Computed values

cubic Sr2RhHfO6 (space group Fm-3m); r2SCAN; bulk modulus B0: 182 GPa
triclinic C22H12S2 (space group P1); r2SCAN + spin-orbit coupling; valence-band spin splitting: 0.00 meV; conduction band spin-splitting energy: 0.00 meV
monoclinic Ba2ZnSi2S7 (space group C2/c); r2SCAN+rVV10; m* of holes at 2° from the a-axis: 1.1 mₑ; valence-band hole effective mass at an angle of 2° to the reciprocal axis c*: 1.1 mₑ; effective hole mass parallel to b: 2.9 mₑ
Ti2CrCoIr2Ga2 (space group P-4m2); r2SCAN; net magnetization: 0.10 T; spin polarization ratio at the Fermi level: -93 %
tetragonal Ni2AgIn2 (space group P4/mbm); r2SCAN; number of electrons in occupied 5p states per In atom: 2.4; occupied In 5p band center relative to the Fermi level: -3.59 eV
triclinic C26H34Br4Ru2 (space group P-1); r2SCAN+rVV10; minimum carbon–hydrogen bond distance d_min: 1.08 angstrom; nearest-neighbour spacing d(C–C): 1.39 angstrom; minimum ruthenium–carbon bond distance d_min: 2.15 angstrom; minimum ruthenium–bromine bond distance d_min: 2.56 angstrom
orthorhombic Y2P4O13 (space group C222_1); r2SCAN + spin-orbit coupling; r2SCAN+SOC band gap: 6.43 eV
triclinic La13Ag2 (space group P-1); r2SCAN; La 5d contribution to N(EF) in states per eV per La atom: 1.09; La 4f contribution to N(EF) in states per eV per La atom: 0.12; Ag 4d contribution to N(EF) in states per eV per Ag atom: 0.072
triclinic LiCuP3O9 (space group P-1); r2SCAN+U; heat of formation: -2.25 eV atom⁻¹
Na2LiY3Se6 (space group C2/m); r2SCAN+rVV10; ⟨q_Bader⟩(Na): 0.86 e; ⟨q_Bader⟩(Li): 0.92 e; ⟨q_Bader⟩(Y): 1.97 e; ⟨q_Bader⟩(Se): -1.42 e
BaRhIrCu (space group R3m); r2SCAN; bulk modulus B0: 88 GPa
orthorhombic Y2CoNi2 (space group Immm); r2SCAN; maximum local spin magnetic moment μ_spin within a sphere: 1.86 μB